Crystal & Symmetry & Case & Method & Density of states within about 0.2 eV of the Fermi level [states/eV per atom] & Spin polarisation near the Fermi level [%] & Largest spin moment on one atom [μB] \\
\hline
FePt$_2$Au(11-20) slab & R-3m, no. 166 & 4.1 Å film & HSE12s & 0.329 & 1.68 & 3.586 \\